compound  system  theory  remark  Si 2p3/2 binding energy minus that of Si bonded to 3 Cl and Si in gaseous Si₂Cl₆ [eV]
hydroxylated cubic bixbyite In₂O₃(111) (3.4 bridging OH/nm²)  Si atom (in Cl5Si2; bonded to 3 Cl and Si) of the adsorbed product of the step O-H* + Si2Cl6 → O-Si(SiCl3)Cl2* + HCl (SiCl3 = trichlorosilyl), θ = 0.56 nm⁻²  HSE06 ΔSCF on r2SCAN+rVV10 geometries  not checked against measurements; the product may have lower forms  -2.32